Formula, Symmetry, Theory, Result
Nb8 Ta1 Ti2, C2/m, r2SCAN, calculated band gap with spin-orbit coupling 0.00 eV
LaMn2P2, I4/mmm, r2SCAN, mean Bader basin volume (La) 22.6 Å³; mean Bader basin volume (Mn) 12.1 Å³; mean Bader basin volume (P) 22.9 Å³
As1 Cu1 F5, C2/c, r2SCAN+U+rVV10, mean Bader basin volume (Cu) 9.4 Å³; mean Bader basin volume (As) 14.7 Å³; mean Bader basin volume (F) 13.3 Å³
Ir4 Sc1 Zn8, I4/mmm, r2SCAN, colour CIELAB (L*) 68; colour CIELAB (a*) 9; colour CIELAB (b*) -4; colour CIELAB (C*) 10